Calculated properties

* a shorted capacitor of tetragonal (P4mm) PbTiO3 (001) between NbO2-ended SrNbO3(001) electrodes, 17 cation planes thick, ending in PbO, cubic perovskite SrNbO3 strained to fit the film, started as one domain, polarity named as it started, planes counted from the interface that the polarization points away from: r²SCAN+rVV10 (remark: not checked against measurements; the film split into two opposed domains, so its polarization and field are only means; the relaxation didn't fully converge) average atoms-in-molecules (AIM) charge per cation in cation layer 13 1.42 e, average atoms-in-molecules (AIM) charge per cation in cation layer 14 2.24 e, average atoms-in-molecules (AIM) charge per cation in cation layer 15 1.42 e, average atoms-in-molecules (AIM) charge per cation in cation layer 16 2.24 e, average atoms-in-molecules (AIM) charge per cation in cation layer 17 1.41 e